rhombohedral FrKF2 (No. 166); PBEsol; bulk modulus B0 27 GPa
tetragonal LiCuIn2Se4 (No. 121); PBEsol; bulk modulus B0 47 GPa
LiIrSe2 (P-3m1); LDA; bulk modulus B0 72 GPa
orthorhombic Ba2Pt2Zn (No. 71); PET-OMat-S (machine-learned potential); bulk modulus B0 51 GPa
rhombohedral InGa2Zn (No. 166); PBEsol; bulk modulus B0 56 GPa
cubic Hf3ZrRu4Sb4 (No. 215); PET-MAD-S 1.6 (machine-learned potential); bulk modulus B0 120 GPa
trigonal Hf2Ti2P (No. 164); HSEsol; bulk modulus B0 123 GPa
tetragonal Pd2AgAl (No. 123); PET-OMAD-S (machine-learned potential); bulk modulus B0 148 GPa
Zr2VSi2 (P4/mbm); SevenNet-0 (machine-learned potential); bulk modulus B0 150 GPa
tetragonal Y3Pd2Al (No. 123); PBEsol; bulk modulus B0 84 GPa
monoclinic InGaS2Se (No. 8); PBEsol; bulk modulus B0 29 GPa
Cd2SePo (I-42d); PBEsol; bulk modulus B0 43 GPa